HSE06 gives O vacancy with added N near the amorphous Al2O3/amorphous InGaZnO4 interface (z = 2.4 Å into amorphous InGaZnO4, with z = 0 at interface 1) (remark: one site in one model) a net spin moment, q = +5 of 0.00 μ_B, a shortest bond distance from the N atom, to a neighbouring O, charge state +5 of 1.228 Å and an atomic charge of N in the intrinsic atomic orbital basis, charge state +5 of 0.38 e.